Simulation summary

Formula & Case & Functional & Remark & Result \\
\hline
near-interface In-O bond (regular, non-defective) in the Al2O3/In0.5Ga0.5As(001) stack with the cation-terminated substrate & 0.5 Å into the amorphous Al2O3 from interface 1, the upper cation-terminated (001) face of In0.5Ga0.5As against Al2O3, total charge 0, reaction: among the atoms of In-O + H2, a step that breaks As-In, As-In, Ga-O, In-O and H-H and forms In-O, In-O, Ga-H and O-H & DFT (r2SCAN) & one path at one site in one model; a more direct path may be much lower; the products have a lower arrangement; only H's modes are counted; not checked against measurements & zero-point energy of the transition state minus that of the reactant state, with hydrogen -0.054 eV; ZPE(TS) − ZPE(initial state), D isotope -0.038 eV; zero-point energy correction to the reverse barrier for hydrogen -0.129 eV; ΔE_ZPE,rev (D) -0.091 eV; zero-point energy correction to the reaction energy, with hydrogen 0.075 eV; zero-point energy contribution to ΔE of reaction, with deuterium 0.053 eV \\
reaction Ir(C2H4)2(acac)* → Ir(C2H4)(acac)* + C2H4* on Ir(211) precovered with 4.4 Al per nm² & 1.82 nm² cell, acac: acetylacetonate & rev-vdW-DF2 & DFT didn't follow the whole path & ZPE correction to E_a,fwd -0.06 eV \\
ordinary C-O bond near the interface of SiO2 with 4H-SiC(1-100) & 0.4 Å into the amorphous SiO2 from interface 1, total charge 0, reaction: C-O + HF → C-F + H-O & DFT (r2SCAN) & one path at one site in one model; may include a change elsewhere in the stack; only H's modes are counted, with one too many at the saddle; not checked against measurements & zero-point energy of the transition state minus that of the reactant state, with hydrogen 0.000 eV; ZPE(TS) − ZPE(initial state), D isotope 0.000 eV; zero-point energy correction to the reverse barrier for hydrogen -0.018 eV; ΔE_ZPE,rev (D) -0.013 eV; zero-point energy correction to the reaction energy, with hydrogen 0.018 eV; zero-point energy contribution to ΔE of reaction, with deuterium 0.013 eV \\
V_O near the SiO2/Ge(001) interface & 0.5 Å into the amorphous SiO2 from interface 1, total charge 0, reaction: Si-Ge + H2 → Si-H + H-Ge & DFT (r2SCAN) & one path at one site in one model; an end point may not be fully relaxed; may include a change elsewhere in the stack; more than one step, with one saddle converged; the path dips below its start; the reactants have a lower arrangement; only H's modes are counted; not checked against measurements & zero-point energy of the transition state minus that of the reactant state, with hydrogen -0.043 eV; ZPE(TS) − ZPE(initial state), D isotope -0.031 eV; zero-point energy correction to the reverse barrier for hydrogen -0.053 eV; ΔE_ZPE,rev (D) -0.037 eV; zero-point energy correction to the reaction energy, with hydrogen 0.009 eV; zero-point energy contribution to ΔE of reaction, with deuterium 0.007 eV \\
C dangling bond back-bonded to three C atoms near the SiO2/diamond(111) interface & 0.7 Å into the diamond from interface 1, total charge 0, reaction: C• + H2O → C-OH + H & DFT (r2SCAN) & one path at one site in one model; an end point may not be fully relaxed; only H's modes are counted; not checked against measurements & zero-point energy of the transition state minus that of the reactant state, with hydrogen -0.250 eV; ZPE(TS) − ZPE(initial state), D isotope -0.177 eV; zero-point energy correction to the reverse barrier for hydrogen 0.010 eV; ΔE_ZPE,rev (D) 0.007 eV; zero-point energy correction to the reaction energy, with hydrogen -0.260 eV; zero-point energy contribution to ΔE of reaction, with deuterium -0.184 eV \\